Computed values

formula; method; energy from the start [eV]
HfO2: monoclinic HfO2 with 3 C and 1 Ti added, and 1 Hf and 1 O removed, in charge state +2, structure 07857e; PBEsol; 1.02